Calculated properties

| Crystal | Space group | Functional | Bulk modulus K [GPa] |
|---|---|---|---|
| N₃TaTh | No. 221 | r²SCAN | 259 |